Ca3ZnCoO6 (space group C2/c) was studied in r²SCAN+U, where its one-dimensional rms displacement of Ca atoms at 298 K equals 0.075 Å, its one-dimensional rms displacement of Zn atoms at 298 K equals 0.081 Å, its one-dimensional rms displacement of Co atoms at 298 K equals 0.056 Å and its one-dimensional rms displacement of O atoms at 298 K equals 0.081 Å.

MnZrSe4 (space group C2/m) was studied in r²SCAN+rVV10, where its one-dimensional rms displacement of Mn atoms at 0 K equals 0.045 Å, its one-dimensional rms displacement of Zr atoms at 0 K equals 0.045 Å and its one-dimensional rms displacement of Se atoms at 0 K equals 0.044 Å.

Within r2SCAN, Nb10Si6C (space group P-31m) is found to have a vibrational free energy F_vib at T = 50 K of 49 meV/atom, a vibrational free energy F_vib at T = 100 K of 47 meV/atom, a vibrational free energy F_vib at T = 200 K of 36 meV/atom, a vibrational free energy F_vib at T = 298 K of 16 meV/atom, a vibrational free energy F_vib at T = 600 K of -86 meV/atom and a vibrational free energy F_vib at T = 1000 K of -278 meV/atom.

FeSn(BO3)2 (space group P-1) (at 600 K) was studied in r²SCAN+U, where its phonon frequency below which 50% of the heat is carried for a grain size of 100 nm equals 106 cm⁻¹ and its phonon frequency below which 90% of the heat is carried for a grain size of 100 nm equals 276 cm⁻¹.